Computed values

crystal, symmetry, case, theory, remark, result
zirconium(III) nitride (ZrN), "Fm-3m, cubic", "bound He–vacancy pair, with the vacancy on the Zr site,, He in 6-fold N coordination", r2SCAN, -, Bader charge of He -0.06 e; Bader volume of He 5.8 Å³
RhAl, Pm-3m, "He trapped at a vacancy of Al, He next to 8 Rh and 6 Al", r2SCAN, -, Bader charge of He -0.10 e; Bader volume of He 5.1 Å³
glassy MgSiO3, -, "one He atom, at one cell's bottleneck, in a ring of 1 Mg, 4 Si and 5 O atoms, centred 1.71 Å from the nearest atom of the undisturbed glass, closest contact He to O 2.12 Å, at the transition state", r2SCAN+rVV10, a learned potential made the glass, Bader charge of He -0.04 e; largest displacement of an atom of the glass 0.42 Å; strain energy of the glass 0.30 eV
titanium (Ti), "P6_3/mmc, hexagonal", "vacancy-trapped helium, He in 3-fold Ti coordination", r2SCAN, -, Bader charge of He -0.13 e; Bader volume of He 6.1 Å³